First-principles data

Q: What does r²SCAN give for Pd7Al2Sn [I4/mmm]?
A: The nearest-neighbour Pd–Al distance is 2.49 Å, the Pd–Pd nearest-neighbor distance is 2.82 Å and the nearest-neighbour Pd–Sn distance is 2.82 Å.

Task: estimate the r2SCAN+rVV10 result for Y2N [R-3m].
Answer: calculated energy gap 0.00 eV

Q: What does r²SCAN give for Y$_{2}$CoAl$_{8}$ [P4/mmm]?
A: The density of states at the Fermi energy is 0.29 per eV per atom.

Q: What does r2SCAN+rVV10 give for Sr$_{2}$AgCl$_{6}$ [P2$_{1}$/c]?
A: The density of states effective mass for electrons is 5.4 mₑ, the effective density of states at the conduction band edge at 300 K is 3.2e+20 per cm³, the splitting between the lowest CB and the next like-spin CB is 0.00 eV, the separation between the spin-up and spin-down conduction band minima is 4.48 eV, the m$_{h}$* is 5.5 mₑ and the density of states effective mass of holes is 7.0 mₑ.

Q: What does r²SCAN give for high-pressure δ-V$_{2}$O$_{5}$?
A: The V 3d orbital occupancy per atom is 2.9, the occupied V 3d band center relative to the valence band maximum is -3.60 eV, the O 2p orbital occupancy per atom is 4.7 and the occupied O 2p band center relative to the valence band maximum is -2.75 eV.

Task: estimate the r²SCAN result for La$_{5}$RhAu$_{2}$N [Cmc2$_{1}$].
Answer: worst-axis ρ$_{0λ}$ 66.4 ×10⁻¹⁶ Ω m²

Q: What does r²SCAN give for Y12Cr5C15 [P-62m]?
A: The C–C nearest-neighbor distance is 1.34 Å, the nearest-neighbour Cr–C distance is 1.80 Å and the nearest-neighbour Y–C distance is 2.37 Å.

Task: estimate the r²SCAN result for Ni$_{3}$Pd$_{3}$Pt [R$\bar{3}$].
Answer: total DOS at the Fermi energy calculated with SOC 0.96 per eV per atom

Task: estimate the HSE06 result for Li$_{2}$VTeO$_{6}$ [Pnn2].
Answer: calculated energy gap 2.54 eV

Task: estimate the r2SCAN+rVV10 result for TlAg$_{3}$TiTe$_{4}$ [P$\bar{4}$3m].
Answer: energy separation ΔE to the next valence band 0.00 eV

Task: estimate the r²SCAN result for Ni2Rh2Zn [C2/m].
Answer: calculated energy gap 0.00 eV

Q: What does r2SCAN + SOC give for BaGe$_{6}$N$_{8}$ [Imm2]?
A: The valence-band spin splitting is 0.00 meV and the CB spin splitting is 0.00 meV.

Task: estimate the r²SCAN result for AgGeO(AsO$_{4}$) [C2/c].
Answer: single-crystal elastic constant C46 10.0 GPa

Task: estimate the r2SCAN+rVV10 result for Na$_{3}$CaEu$_{2}$BiSb$_{2}$ [Amm2].
Answer: nearest-neighbour Na–Bi distance 3.09 Å, nearest-neighbour Na–Sb distance 3.09 Å, nearest-neighbour Ca–Sb distance 3.37 Å and nearest-neighbour Eu–Sb distance 3.41 Å

Q: What does r²SCAN give for Na$_{2}$NiSeS [Cmc2$_{1}$]?
A: The Ni 3d orbital occupancy per atom is 8.8, the occupied Ni 3d band center relative to the valence band maximum is -1.36 eV, the Se 4p orbital occupancy per atom is 4.9, the occupied Se 4p band center relative to the valence band maximum is -2.96 eV, the S 3p orbital occupancy per atom is 5.0 and the occupied S 3p band center relative to the valence band maximum is -3.07 eV.

Task: estimate the r2SCAN+rVV10 result for Pd$_{2}$TiTe$_{3}$ [P2$_{1}$/m].
Answer: real part of the relative permittivity at 633 nm 7.9 and optical dielectric constant (imaginary part, 633 nm) 14